- orthorhombic platinum tin telluride (PtSnTe) (space group Pca2_1), electrons: HSE06 with spin–orbit coupling S at carrier concentration 1e+18 cm⁻³ and T = 300 K -214 uV/K, S at carrier concentration 1e+19 cm⁻³ and T = 300 K -220 uV/K, S at carrier concentration 1e+20 cm⁻³ and T = 300 K -70 uV/K, S at carrier concentration 1e+21 cm⁻³ and T = 300 K -31 uV/K
- Rb3(B12H12)Br (space group R-3m), holes: HSE06 with spin–orbit coupling S at carrier concentration 1e+18 cm⁻³ and T = 300 K 712 uV/K, S at carrier concentration 1e+19 cm⁻³ and T = 300 K 513 uV/K, S at carrier concentration 1e+20 cm⁻³ and T = 300 K 316 uV/K, S at carrier concentration 1e+21 cm⁻³ and T = 300 K 123 uV/K
- orthorhombic Sr3GeO (space group Imma), holes: r2SCAN with spin–orbit coupling (remark: The undoped crystal's own electrons and holes change the coefficient by 10 μV/K or more up to 10¹⁸ per cm³ at 600 K and up to 10¹⁹ at 900 K, and the second set's often at heavier doping and lower temperature too. Those values hang on the gap, and on giving electrons and holes the same relaxation time. r2SCAN usually makes a gap too narrow. HSE06 gives these bands a gap of 0.56 eV) S at carrier concentration 1e+18 cm⁻³ and T = 300 K 322 uV/K, S at carrier concentration 1e+19 cm⁻³ and T = 300 K 168 uV/K, S at carrier concentration 1e+20 cm⁻³ and T = 300 K 77 uV/K, S at carrier concentration 1e+21 cm⁻³ and T = 300 K 25 uV/K
- monoclinic AgGa(SO4)2 (space group C2/m), holes: HSE06 with spin–orbit coupling (remark: The holes are so heavy that they may hop rather than move in bands, which the calculation assumes) S at carrier concentration 1e+18 cm⁻³ and T = 300 K 765 uV/K, S at carrier concentration 1e+19 cm⁻³ and T = 300 K 567 uV/K, S at carrier concentration 1e+20 cm⁻³ and T = 300 K 369 uV/K, S at carrier concentration 1e+21 cm⁻³ and T = 300 K 173 uV/K
- Hg(NO3)(OH) (space group P21/c), electrons: r2SCAN with spin–orbit coupling S at carrier concentration 1e+18 cm⁻³ and T = 300 K -444 uV/K, S at carrier concentration 1e+19 cm⁻³ and T = 300 K -250 uV/K, S at carrier concentration 1e+20 cm⁻³ and T = 300 K -90 uV/K, S at carrier concentration 1e+21 cm⁻³ and T = 300 K -23 uV/K
- ZnGaAlSe4 (space group I-4), holes: r2SCAN with spin–orbit coupling S at carrier concentration 1e+18 cm⁻³ and T = 300 K 552 uV/K, S at carrier concentration 1e+19 cm⁻³ and T = 300 K 356 uV/K, S at carrier concentration 1e+20 cm⁻³ and T = 300 K 176 uV/K, S at carrier concentration 1e+21 cm⁻³ and T = 300 K 67 uV/K
- defect chalcopyrite ZnGa2Te4, holes: HSE06 with spin–orbit coupling S at carrier concentration 1e+18 cm⁻³ and T = 300 K 433 uV/K, S at carrier concentration 1e+19 cm⁻³ and T = 300 K 252 uV/K, S at carrier concentration 1e+20 cm⁻³ and T = 300 K 108 uV/K, S at carrier concentration 1e+21 cm⁻³ and T = 300 K 32 uV/K
- tetragonal lithium silicide (LiSi) (space group I4_1/a), electrons: r2SCAN with spin–orbit coupling (remark: The undoped crystal's own electrons and holes change the coefficient by 10 μV/K or more up to 10¹⁹ per cm³ at 300 K, up to 10²⁰ at 600 K and up to 10²⁰ at 900 K, and the second set's often at heavier doping and lower temperature too. Those values hang on the gap, and on giving electrons and holes the same relaxation time. r2SCAN usually makes a gap too narrow. HSE06 gives these bands a gap of 0.23 eV) S at carrier concentration 1e+18 cm⁻³ and T = 300 K -84 uV/K, S at carrier concentration 1e+19 cm⁻³ and T = 300 K -196 uV/K, S at carrier concentration 1e+20 cm⁻³ and T = 300 K -120 uV/K, S at carrier concentration 1e+21 cm⁻³ and T = 300 K -45 uV/K
- monoclinic Ga2Si2O7 (space group P2_1/c), holes: r2SCAN with spin–orbit coupling (remark: The holes are so heavy that they may hop rather than move in bands, which the calculation assumes) S at carrier concentration 1e+18 cm⁻³ and T = 300 K 810 uV/K, S at carrier concentration 1e+19 cm⁻³ and T = 300 K 612 uV/K, S at carrier concentration 1e+20 cm⁻³ and T = 300 K 413 uV/K, S at carrier concentration 1e+21 cm⁻³ and T = 300 K 214 uV/K
- tetragonal Ba4As2S (space group I-42d), holes: r2SCAN with spin–orbit coupling S at carrier concentration 1e+18 cm⁻³ and T = 300 K 573 uV/K, S at carrier concentration 1e+19 cm⁻³ and T = 300 K 379 uV/K, S at carrier concentration 1e+20 cm⁻³ and T = 300 K 200 uV/K, S at carrier concentration 1e+21 cm⁻³ and T = 300 K 43 uV/K
- monoclinic strontium tin selenide (Sr5SnSe6) (space group C2/m), electrons: HSE06 with spin–orbit coupling S at carrier concentration 1e+18 cm⁻³ and T = 300 K -491 uV/K, S at carrier concentration 1e+19 cm⁻³ and T = 300 K -295 uV/K, S at carrier concentration 1e+20 cm⁻³ and T = 300 K -121 uV/K, S at carrier concentration 1e+21 cm⁻³ and T = 300 K -26 uV/K
- trigonal Ba3CaGe2O6 (space group P-3m1), holes: HSE06 with spin–orbit coupling S at carrier concentration 1e+18 cm⁻³ and T = 300 K 494 uV/K, S at carrier concentration 1e+19 cm⁻³ and T = 300 K 298 uV/K, S at carrier concentration 1e+20 cm⁻³ and T = 300 K 126 uV/K, S at carrier concentration 1e+21 cm⁻³ and T = 300 K 34 uV/K